pristine TiN(100), reaction MoO2Cl2 → MoO2Cl* + Cl* at a full inhibitor layer of p-toluidine (bound by toluidine → C7H8N* + ½ H2; 5.6 per nm²), A = 1.78 nm² per cell
functional: rev-vdW-DF2//r2SCAN+rVV10
remark: not checked against measurements; from a constrained structure, not a true saddle; the inhibitors move aside, over an unknown barrier
saddle-point energy relative to the isolated reactants: 3.85 eV
reaction barrier from the adsorbed state: 4.28 eV
ΔE_TS, inhibited minus uninhibited surface, each at its best site: 7.10 eV

amorphous HfO₂ surface bearing 6.7 OH groups per nm², reaction HfCl4 → HfCl3* + Cl* at a full inhibitor layer of butyltrihydroxysilane (bound by Si(nBu)(OH)3 + OH* → SiC4H11O3* + H2O; 4.2 per nm²), 1.19 nm² slab cell, gas phase at 10 Pa
functional: transition-state theory on r2SCAN+rVV10
remark: not checked against measurements; a lower path may exist; from a constrained structure, not a true saddle; one patch of a glass that a learned potential made; the reference layer relaxed to a lower form; the top is only an upper limit; the top may be a constrained point on the way into the layer; with estimated vibrations
log10 of the attempt frequency for reaction from the adsorbed state in s⁻¹ at 250 °C: 11.4
log10 of the surface reaction rate constant relative to the adsorbed state, k in s⁻¹, T = 250 °C: 3.3

amorphous SiO₂ surface bearing 4.1 OH groups per nm², reaction O-H* + Ir(MeCp)(chd) → O-Ir(MeCp)(chd·H)* (Ir(MeCp)(chd) = (1,3-cyclohexadiene)(methylcyclopentadienyl)iridium) at a full inhibitor layer of (dimethylamino)trimethylsilane (bound by SiMe3(NMe2) + H* → SiC3H9* + C2H7N; 2.8 per nm²), 1.45 nm² slab cell, gas phase at 10 Pa
functional: transition-state theory on HSE06-D3(BJ)//r2SCAN+rVV10
remark: not checked against measurements; from a constrained structure, not a true saddle; one patch of a glass that a learned potential made; the slab has a lower form; with estimated vibrations
log10 of the surface reaction rate constant relative to the adsorbed state, k in s⁻¹, T = 250 °C: -41.7

pristine W(110), reaction [C6H5O3P]H* + HfCl4 → [C6H5O3P]HfCl3* + HCl at a full inhibitor layer of phenylphosphonic acid (bound by PhPO3H2 → PC6H6O3* + ½ H2; 2.0 per nm²), 1.48 nm² slab cell, gas phase at 10 Pa
functional: transition-state theory on r2SCAN+rVV10
remark: not checked against measurements; with estimated vibrations
Arrhenius activation energy of the reaction from the adsorbed state at 250 °C: 0.73 eV
log10 of the attempt frequency for reaction from the adsorbed state in s⁻¹ at 250 °C: 13.1
log10 of the surface reaction rate constant relative to the adsorbed state, k in s⁻¹, T = 250 °C: 6.1
log10 of the backward rate constant (s⁻¹) at 250 °C: 11.9
Arrhenius activation energy for product desorption into the gas phase at 250 °C: 0.44 eV
log10 of the pre-exponential of the product desorption step in s⁻¹ at 250 °C: 16.3

pristine Ru(0001), reaction Ru(tmm)(CO)3 → C7H5O3Ru* + H* (by C-H scission; Ru(tmm)(CO)3 = tricarbonyl(trimethylenemethane)ruthenium) at a full inhibitor layer of octylphosphonic acid (bound by OctPO3H2 → PC8H18O3* + ½ H2; 5.7 per nm²), less one molecule per cell,, 1.57 nm² slab cell, gas phase at 10 Pa
functional: transition-state theory on r2SCAN+rVV10
remark: not checked against measurements; from a constrained structure, not a true saddle; the final products' energy is unknown; the reference layer relaxed to a lower form; with estimated vibrations
log10(net TOF / s⁻¹) at 150 °C, without competing reactions: -34.8
log10(net TOF / s⁻¹) at 250 °C, without competing reactions: -28.4
log10(net TOF / s⁻¹) at 350 °C, without competing reactions: -24.0

pristine Cu(111), H2 adsorbed on a full inhibitor layer of CF3COOH (bound by CF3COOH → C2O2F3* + ½ H2; 6.1 per nm²), A = 1.48 nm² per cell
functional: r2SCAN+rVV10
change in the surface-normal dipole moment per cell on adsorption, positive if its positive end is on the vacuum side: 0.05 e Å
Δφ on adsorption: -0.06 eV
ΔZPE for adsorption: 0.16 eV
entropy change on adsorption (harmonic approximation, 250 °C, 1 bar): -121 J/(mol K)

amorphous Al₂O₃ surface bearing 7.2 OH groups per nm², reaction O-H* + MoO2Cl2 → O-MoO2Cl* + HCl at a full inhibitor layer of (dimethylamino)dimethyl(octyl)silane (bound by SiMe2(nOct)(NMe2) + H* → SiC10H23* + C2H7N; 2.7 per nm²), 1.11 nm² slab cell, gas phase at 10 Pa
functional: transition-state theory on r2SCAN+rVV10
remark: not checked against measurements; an unconfirmed saddle; one patch of a glass that a learned potential made; the slab has a lower form; with estimated vibrations
Arrhenius activation energy of the reaction from the adsorbed state at 400 °C: 1.18 eV
log10 of the attempt frequency for reaction from the adsorbed state in s⁻¹ at 400 °C: 10.7
log10 of the surface reaction rate constant relative to the adsorbed state, k in s⁻¹, T = 400 °C: 1.9
log10 of the reaction probability at 400 °C: -10.9